At the HSE06@PBE level, InGaAlP3 (P3m1) (under +4.5% shear between [0001] and [11-20]) shows a theoretical minimum direct band gap of 1.704 eV.